First-principles data

Formula & Symmetry & Method & Result \\
\hline
LaNi2Mg & No. 166 & DFT-r2SCAN & ρ 5.947 g cm⁻³; mean NN distance 2.609 Å; a-axis lattice constant 4.407 Å; cell parameter along the c axis 13.97 Å; average distance from the Mg site to its 6 nearest neighbors 2.574 Å \\
CsNaY2Se4 & P-6m2 & DFT-r2SCAN & ρ 4.615 g cm⁻³; mean NN distance 2.995 Å; a-axis lattice constant 4.175 Å; cell parameter along the c axis 15.48 Å; average distance from the Na site to its 6 nearest neighbors 3.095 Å \\